Crystal  Symmetry  System  Theory  Remark  Result
BiS2Sc4  Pnma  -  r²SCAN+rVV10  -  calculated E_g 0.0 eV
YBi12Sc11O48  C2  -  r²SCANh  -  formation enthalpy -2.1 eV atom⁻¹
Cr8NiO48Sc7Te8  P-1  -  r²SCAN+U  -  cell volume per atom 11 Å^3/atom
AlC4Ti6  Cmcm  -  HSE06  -  calculated E_g 0.0 eV
BeCd3S4  I-42m  start: HSE06  G0W0 from HSE06  -  minimum direct energy gap E_g from HSE06-based G₀W₀ 3.39 eV; excess of the smallest direct quasiparticle bandgap over the fundamental one in one-shot GW from HSE06 0.00 eV
Sr2Al6O11  Pnnm  -  HSE06  -  calculated minimum direct band gap 5.93 eV; calculated electronic band gap E_g with SOC included 5.93 eV
cubic perovskite BRh3Sc  -  (110) surface  r²SCAN+rVV10  -  surface energy 2.6 J/m²
B2Ir5Mg2Si  P4/mbm  H_i  r2SCAN  -  E_bind (single H interstitial) -0.71 eV; partial atomic volume of a single added H atom 3.0 Å3; change in total magnetic moment of the cell on adding one H atom 0.00 Bohr magnetons
ordered Zr0.2Ti0.8C  I4/m  -  r2SCAN  -  shear elastic modulus 180 GPa; Young's modulus (Y) 435 GPa
Al4C6HfZr2  R-3m  (0001) surface  r2SCAN  -  DFT-r2SCAN CO adsorption energy -0.47 eV
Cu2Al2TeSe3  C2  -  a search for surface states (r²SCAN)  may differ on a face or cut of like energy  calculated in-gap extent of unoccupied surface states below the bulk CBM 0.00 eV; calculated band gap narrowing due to occupied surface states 0.00 eV; calculated part of the energy gap E_g taken up by surface states 0.00 eV
Ga2MgTe4  I-4  -  G0W0 from r²SCAN (with r²SCAN's spin-orbit coupling added)  -  calculated direct QP gap (G₀W₀+SOC) 2.50 eV; calculated offset of the smallest direct gap above the band gap in G0W0 with SOC 0.18 eV